We ran GGA-PBEsol on rhombohedral Sb (R-3m) (-2% biaxial strain in the (10-10) plane) and found that its Drude plasma energy ħω_p averaged over directions is 3.350 eV, its strain energy per atom is 5.096 meV/atom and its avg. in-plane stress (+ = tension) is -1.443 GPa.